Rb2HgAsI6 in Fm-3m; r2SCAN+rVV10; mean atomic volume: 41 Å3/atom
CaCu3Sn4O12 in Im-3; Boltzmann equation in r2SCAN+U; r2SCAN+U BTE mode-averaged phonon linewidth normalized by frequency at 300 K: 2.48 %